Simulation summary

crystal & symmetry & case & lab value & method & remark & result \\
\hline
scandium palladium silicide (ScPd5Si) & #123 & Sc_{i} (q = 0) defect, 28-atom host supercell, chemical potentials taken from the elemental phases & - & N12 & doubtful: it includes the strain energy of another functional's geometry & ΔEf -0.78 eV \\
nickel sulfide (NiS2) & #58 & (100)-oriented surface, slab thickness = 9.0 Å & - & SOGGA & - & electronic density of states near the Fermi level (within about 0.2 eV) 0.752 states/eV per atom \\
Nb-Co-Ag compound Nb2Co3Ag & #40 & (010)-oriented surface, slab thickness = 12.4 Å & - & HSE06 & - & WF 3.80 eV \\
Al5 As6 In2 Sb1 & #8 & As_{In} (q = 0) defect (next to 1 As and 3 Sb), 42-atom host supercell, chemical potentials taken from the elemental phases & - & r²SCAN & - & ΔEf 0.79 eV \\
yttrium manganese gallium carbide (YMn2Ga2C) & #123 & Vac_{Mn} (q = 0) defect, 24-atom host supercell, chemical potentials taken from the elemental phases & - & PBEsol & doubtful & ΔEf 2.18 eV \\
zirconium molybdenum nitride (ZrMoN) & #129 & (100)-oriented surface, slab thickness = 4.8 Å & - & r²SCAN & - & mean nearest-neighbour (NN) spacing 2.105 angstrom; slab thickness between the outermost nuclei 3.134 angstrom; min. internuclear distance 2.028 angstrom \\
zirconium carbide (Zr2C) & #12 & Cl_{C} defect, 1-in-12 replacement & - & HSE06 & - & electronic density of states near the Fermi level (within about 0.4 eV) 0.503 states/eV per atom \\
Pt1 S5 Se5 Sn4 & #8 & - & - & HSE06+D3(BJ) & - & calculated energy gap 1.53 eV \\
β-GaN & - & Sc_{Ga} defect, 1-in-16 replacement & undoped GaN (zincblende, F-43m): band gap = 3.3 eV (0 K) & BEEF-vdW & - & calculated largest energy gap near the Fermi level 1.770 eV; calculated energy gap between occupied and unoccupied states 1.770 eV \\
NiSe & R-3m & sheet, 3 layers & - & LDA & - & electronic density of states near the Fermi level (within about 0.2 eV) 0.758 states/eV per atom \\
Ti-Mo compound Ti2Mo5 & #166 & (0001)-oriented surface, slab thickness = 6.4 Å & - & EAM (force field) & - & E_surf 2.46 J/m2 \\
Ni-Cu compound NiCu4 & #139 & - & - & PBEsol & - & cell volume per atom 11.1 Å³ per atom \\